DFT results

Formula	Symmetry	Case	Theory	Result
Mn₂NBr	R3̄m	-	DFT-r2SCAN	total magnetic moment per atom 0.0 μB per atom
CdCs₂Br₂Cl₂	I4/mmm	-	DD-r2SCANH with spin-orbit coupling	computed VBM–CBM gap 5.7 eV
PtThO4	P21212	-	r2SCAN+rVV10	enthalpy of formation -2.2 eV per atom
WB₂PS₃	P3̄m1	-	DFT-HSE06	computed VBM–CBM gap 1.0 eV
β-chromium(II) pyrophosphate	-	-	r2SCAN+U+rVV10	computed Eg (direct) 2.27 eV
LiSi₂B	P4₂/mnm	-	DFT-r2SCAN	computed VBM–CBM gap 0.2 eV
CdPt(CN)4	Immm	-	DFT-r2SCAN	enthalpy of formation 0.2 eV per atom
LiReNF5	P-1	-	DFT-r2SCAN	energy above the convex hull of competing phases 3 meV per atom
LaRh3B	Pm-3m	(111) surface	DFT-r2SCAN	surface energy σ 1.8 J m-2
OsCsCl₆	F4̄3m	-	r2SCAN+rVV10	density 3.53 g/cc; energy above the convex hull of competing phases 31 meV per atom; cohesive energy (E_coh) 3.32 eV per atom
Mg₄NaAs₃	R3̄m	-	diffusion Monte Carlo on cohesion (with LDA's fixed nodes)	diffusion Monte Carlo cohesive energy 2.76 eV per atom
Y2TeI2	R-3m	-	r2SCAN+rVV10	density 5.46 g/cc; energy above the convex hull of competing phases 12 meV per atom; cohesive energy (E_coh) 4.34 eV per atom; electronic density of states at the Fermi level N(EF) 0.45 per eV per atom